DFT results

monoclinic ZrO2 [P21/c], Ga on Zr's site next to N on O's site, charge +3, spin 1/2, on the O site with 3 Zr at a mean 2.09 Å, about C1 symmetry, nucleus: Zr with 7 O at 2.07 to 2.31 Å, 3.26 Å from the atom with the most spin | HSE06 (remark: the isotropic part lacks core polarization) | ⁹¹Zr anisotropic hyperfine coupling constant b (A∥ = a + 2b): -3.25 MHz